Computed values

[MACE-MPA-0 (machine-learned potential)] CaCu₂In (R3̄m, no. 166): bulk modulus = 33 GPa
[DFT-PBEsol] C₆Np (P4/mmm, no. 123) (remark: not the ground state): formation energy = 2.02 eV/atom
[DFT-PBEsol] Sr2HfFeO6 (Fm-3m): magnetic moment = 0.20 μB/atom
[DFT-r2SCAN] CoCu₅Ni₆ (Immm, no. 71): volume = 10.9 Å³/atom
[DFT-HSE06] AuCr₃ (Cmmm, no. 65) (remark: not the ground state; doubtful): density of states within about 0.2 eV of the Fermi level = 0.559 states/eV per atom, mean Fermi velocity = 4.786 10⁵ m/s
[TASK] zinc-blende Si₀.₅Ge₀.₅: computed band gap = 1.12 eV [measured: Si0.5Ge0.5 (alloy, amorphous): optical gap = 1.45 eV (film, hydrogenated a-Si,Ge:H, about 50 at.% Ge, glow discharge, Tauc plot)]
[MACE-MPA-0 (machine-learned potential)] Rh2Pt2Ni3Al7 (P4/mmm): formation energy = -0.86 eV/atom
[SCAN] Co₃Ta (R3̄m, no. 166) (remark: doubtful: it includes the strain energy of another functional's geometry): formation energy = -0.12 eV/atom
[DFT-r2SCAN] Al₃CoHf₃Rh₂ (P6̄2m, no. 189): formation energy = -0.78 eV/atom
[HISS+SOC] C7H5As (Pc): computed smallest direct gap = 3.733 eV
[DFT-r2SCAN] Au6In5Bi (R32), +4.5% uniaxial strain along [1-100]: lattice constant a = 7.743 Å, lattice constant c = 16.68 Å, density = 11.77 g/cm³, mean distance to the nearest neighbour = 2.802 Å, shortest distance from Bi to its first shell of neighbours = 2.971 Å, longest distance from Bi to its first shell of neighbours = 3.019 Å
[TM] CCa₂Fe₂Ge₂ (C2/m, no. 12): computed band gap = 0.00 eV
[DFT-r2SCAN] Co₃La₂MnP₄ (P4̄m2, no. 115) (remark: without LO-TO splitting): highest zone-center phonon = 375 cm-1
[MACE-MPA-0 (machine-learned potential)] Cu₂Si₂Zn (C2/m, no. 12), (001) biaxial strain, ε = +2%: volume = 15.3 Å³/atom
[DFT-r2SCAN] Y2ScAlN4 (Pmm2): computed smallest direct gap = 0.810 eV
[DFT (LDA)] ordered Mg₀.₂₅Cd₀.₇₅Se (P2₁/m, no. 11), cell parameters taken from MgCd₃S₄: density of states within about 0.4 eV of the Fermi level = 0.211 states/eV per atom
[SevenNet-0 (machine-learned potential)] AlIn₅P₃Sb₃ (P3m1, no. 156): elastic constant C44 = 10.99 GPa, Poisson's ratio (Hill average) = 0.353, Vickers hardness (empirical estimate) = 2.073 GPa, longitudinal speed of sound in a polycrystal = 3.532 km/s, transverse speed of sound in a polycrystal = 1.686 km/s, elastic Debye temperature = 181.0 K
[DFT-r2SCAN] AlCd₂Cl₄Tl (Cm, no. 8): formation energy = -1.08 eV/atom
[PET-OMat-S (machine-learned potential)] HfPSe (Immm, no. 71): formation energy = -1.07 eV/atom
[DFT-r2SCAN] FeIrMg (Imma, no. 74), up-up-down-down antiferromagnetic order (remark: doubtful): energy relative to the parallel start = -25.41 meV per Fe atom
[DFT-r2SCAN] ordered ZnSn₀.₅Ge₀.₅As₂ (Aem2, no. 39): computed band gap = 0.00 eV
[r2SCAN+rVV10] Ce₂Fe₃Ge₉La (Fmm2, no. 42): computed band gap = 0.00 eV
[SevenNet-l3i5 (machine-learned potential)] BIr₃Sm (Pm3̄m, no. 221): lowest optical phonon at the zone centre (negative if imaginary) = -82.29 cm⁻¹
[PBEsol+DMFT] CaFeOTe (P21/m), -2% biaxial strain in the (001) plane: computed band gap = 1.52 eV
[r2SCAN0] alpha-O (C2/m), -3% biaxial strain in the (100) plane: magnetic moment = 1.00 μB/atom
[DFT-HSE06] Al₂Ir₂La (I4/mmm, no. 139): volume = 18.9 Å³/atom
[DFT-PBEsol] ordered Zn₀.₅Hg₀.₅S₀.₅Se₀.₅ (P3m1, no. 156): lowest optical phonon at the zone centre (negative if imaginary) = 34.08 cm⁻¹
[MACE-MPA-0 (machine-learned potential)] AgAuTi (I4mm, no. 107): formation energy = -0.22 eV/atom
[DFT-PBEsol] YZn2Tl (Cmcm): formation energy = -0.31 eV/atom
[GLLB-SC] PbS (P6₃mc, no. 186), under biaxial strain of +2% in the (0001) plane, other dimensions fixed: hole mass (harmonic mean over directions) = 0.783 m_e [measured: unstrained PbS (Fm-3m): hole mass = 0.1 m_e (approximate)]
[LAK] BaNPt (P4₂/mmc, no. 131), under +6.75% shear between [100] and [001]: computed band gap = 0.00 eV
[r2SCAN+D3(BJ)] C₂H₆Hg (P2₁/c, no. 14), under an applied pressure of 0.5 GPa (remark: doubtful): lattice constant b = 7.587 Å, lattice constant c = 7.135 Å